Calculated properties

r2SCAN+rVV10 gives SiCl4 on Ge(100)-(2×1) with each dimer atom capped by a single Cl (coverage 0.78 per nm², intact) an E_def,surf of 0.00 eV, an energy cost of distorting the adsorbate from its free geometry to its adsorbed geometry of 0.00 eV, an interaction energy (E_int) of the distorted fragments, adsorbate and surface of -0.27 eV, a change in nonlocal dispersion energy on adsorption of -0.21 eV, a ΔZPE of adsorption of 0.01 eV and a highest harmonic vibrational frequency of the adsorbate of 614 cm^-1.

r2SCAN+rVV10 gives HNEtMe adsorbed on bare RuAl(110) (coverage 1.00 per nm², intact) an E_def,surf of 0.09 eV, an energy cost of distorting the adsorbate from its free geometry to its adsorbed geometry of 0.10 eV, an interaction energy (E_int) of the distorted fragments, adsorbate and surface of -1.68 eV and a change in nonlocal dispersion energy on adsorption of -0.41 eV.